DFT results

compound  symmetry  functional  volume [Å³/atom]
BaPbScTiO6  F-43m, no. 216  r²SCAN  13.3